DFT results

| Formula | System | Theory | Remark | Result |
|---|---|---|---|---|
| unsupported (001) nanosheet comprising 6 cationic layers of orthorhombic Pca21-HfO$_{2}$ | polar direction c, strained -3% along both in-plane directions, no surface passivation, sides designated by the polarization of the bulk-truncated slab | r²SCAN+rVV10 | not checked against measurements; the film left that phase as it relaxed, and what it became depends on the search | average bond length of 2-fold coordinated O at the negative polar surface 2.00 Å; mean atoms-in-molecules (AIM) charge per O atom bonded to 2 cations at the negative (P−) polar face -1.26 e; average bond length of 3-fold coordinated O at the negative polar surface 2.05 Å; mean atoms-in-molecules (AIM) charge per O atom bonded to 3 cations at the negative (P−) polar face -1.29 e; average bond length of 4-fold coordinated O at the negative polar surface 2.21 Å; mean atoms-in-molecules (AIM) charge per O atom bonded to 4 cations at the negative (P−) polar face -1.34 e |
| clean Rh(111) single-crystal surface | ordered monolayer of the thiol C18H38S (R-SH → RS* + ½ H2, R = octadecyl), areal density 5.36 nm⁻², 1-molecule supercell | rev-vdW-DF2 | this kind of calculation missed its lab check; such tilts were far too large | polar angle of the tail axis measured from the substrate normal 1 deg |